With SevenNet-0 (machine-learned potential), we obtain for a Ti-on-Zr substitution in ZrMoS$_{4}$ [#187] (site fraction 1/4) (remark: doubtful: it includes the strain energy of another functional's geometry) a substitution energy of 0.16 eV.

Calculations on YGaInN$_{3}$ [#9] with PET-MAD-S 1.6+D3(BJ) (machine-learned potential) yield a formation energy of -0.87 eV/atom.